Calculated properties

Compound & Symmetry & Case & Functional & Remark & Result \\
\hline
ordered Ba$_{0.5}$Ca$_{0.5}$NbO$_{3}$ & P4/mmm & (110) in-plane biaxial strain of +0.75% & PET-OMat-S (machine-learned potential) & - & elastic strain energy 1.213 meV/atom; half-trace of the in-plane stress tensor (compression negative) 1.906 GPa \\
CdZnSSe & P3m1 & +1.12% shear strain between [0001] and [11-20] & Stillinger-Weber (force field) & - & elastic strain energy 0.312 meV/atom; shear stress 0.378 GPa \\
B$_{6}$AlSb$_{7}$ & Cm & [100] axis strained uniaxially by +1.2% & PBE & - & elastic strain energy 1.236 meV/atom; uniaxial stress σ (positive in tension) 1.684 GPa \\
YbMg2Bi2 & P-3m1 & +2.4% biaxial strain in the (0001) plane & PBE & doubtful & elastic strain energy 8.314 meV/atom \\
Li5TaO5 & C2/m & -0.75% uniaxial strain along [100] & PBE & - & elastic strain energy 0.252 meV/atom; uniaxial stress σ (positive in tension) -1.090 GPa \\
WZr$_{3}$Ge$_{3}$Si$_{5}$ & P2 & [010], [100] shear strain component = +2.25% & CHGNet 0.3.0 (machine-learned potential) & - & elastic strain energy -6.891 meV/atom; shear stress -0.253 GPa \\
ordered Sn$_{0.1}$Ge$_{0.6}$Si$_{0.3}$ & Cm & [100] axis strained uniaxially by +1.2% & MACE-MPA-0 (machine-learned potential) & - & elastic strain energy 1.153 meV/atom; uniaxial stress σ (positive in tension) 1.310 GPa \\
ordered AlP$_{0.25}$As$_{0.75}$ & R3m & (0001) in-plane biaxial strain of +3% & PBEsol & - & elastic strain energy 18.76 meV/atom; half-trace of the in-plane stress tensor (compression negative) 4.430 GPa \\
zirconium nitride & P6$_{3}$/mmc & +1.6% (0001) biaxial strain, out-of-plane dimension fixed & PET-OMAD-S (machine-learned potential) & - & elastic strain energy 10.03 meV/atom; half-trace of the in-plane stress tensor (compression negative) 8.314 GPa \\
Al5InN6 & P-3m1 & +1.8% shear strain between [1-100] and [0001] & LDA & - & elastic strain energy 1.533 meV/atom; shear stress 3.121 GPa \\
ordered PbZr$_{0.5}$Ti$_{0.5}$O$_{3}$ & P4mm & [110] axis strained uniaxially by -0.5% & PBE & - & elastic strain energy 0.059 meV/atom; uniaxial stress σ (positive in tension) -0.461 GPa \\
ordered MoS$_{0.5}$Se$_{1.5}$ & Pmn2$_{1}$ & (001) in-plane biaxial strain of -0.8% & MACE-MPA-0+D3(BJ) (machine-learned potential) & - & elastic strain energy 1.951 meV/atom; half-trace of the in-plane stress tensor (compression negative) -1.996 GPa \\
CuAl$_{2}$ & P$\bar{3}$m1 & (11$\bar{2}$0) in-plane biaxial strain of +3% & EAM (force field) & doubtful: it relaxed to a cell whose proportions differ from the given one's by over 8% & elastic strain energy 12.69 meV/atom; half-trace of the in-plane stress tensor (compression negative) 4.097 GPa \\
NbTi$_{3}$HfN$_{5}$ & R3m & (0001) in-plane biaxial strain of -0.5% & SevenNet-0 (machine-learned potential) & - & elastic strain energy 0.452 meV/atom; half-trace of the in-plane stress tensor (compression negative) -1.389 GPa \\
ordered Hf$_{0.5}$Zr$_{0.25}$Ti$_{0.25}$O$_{2}$ & P$\bar{4}$2m & (001) in-plane biaxial strain of +1.5% & PBEsol & doubtful & elastic strain energy 6.418 meV/atom \\
SnTi$_{2}$Ba$_{3}$O$_{9}$ & Pmm2 & [100] axis strained uniaxially by -0.8% & SevenNet-0 (machine-learned potential) & - & elastic strain energy 0.563 meV/atom; uniaxial stress σ (positive in tension) -1.631 GPa \\
ordered CoGe$_{0.25}$Si$_{0.75}$ & R3 & (0001) in-plane biaxial strain of +1.5% & GFN1-xTB (tight binding) & - & elastic strain energy 4.146 meV/atom; half-trace of the in-plane stress tensor (compression negative) 3.618 GPa \\
Zn$_{2}$MgO$_{3}$ & Cm & (001) in-plane biaxial strain of +1% & rigid-ion Morse (force field) & - & elastic strain energy 1.114 meV/atom; half-trace of the in-plane stress tensor (compression negative) 1.466 GPa \\
Be3ZnO4 & I-42m & +1% biaxial strain in the (001) plane & PET-MAD-S 1.6 (machine-learned potential) & - & elastic strain energy 1.284 meV/atom; half-trace of the in-plane stress tensor (compression negative) 2.568 GPa \\
Sn$_{2}$ZnGeO$_{4}$ & Cm & (100) in-plane biaxial strain of +2.4% & MACE-MPA-0 (machine-learned potential) & - & elastic strain energy 7.604 meV/atom; half-trace of the in-plane stress tensor (compression negative) 2.895 GPa \\
Pd & Fm-3m & +1% uniaxial strain along [111], other dimensions held & GFN1-xTB (tight binding) & - & elastic strain energy 1.116 meV/atom; uniaxial stress σ (positive in tension) 1.702 GPa \\
Cu$_{5}$Mg$_{3}$ & C222 & [001] axis strained uniaxially by -1% & PET-MAD-S 1.6 (machine-learned potential) & - & elastic strain energy 0.515 meV/atom; uniaxial stress σ (positive in tension) -1.181 GPa \\
SnZrS$_{2}$Se$_{2}$ & C2 & +3% strain along [010], no Poisson relaxation & PBE & - & elastic strain energy 1.309 meV/atom; uniaxial stress σ (positive in tension) 0.592 GPa \\
ordered Ba$_{0.5}$Sr$_{0.5}$ZrO$_{3}$ & P4/mmm & (001) in-plane biaxial strain of +2.4% & PBEsol & - & elastic strain energy 17.34 meV/atom; half-trace of the in-plane stress tensor (compression negative) 7.919 GPa \\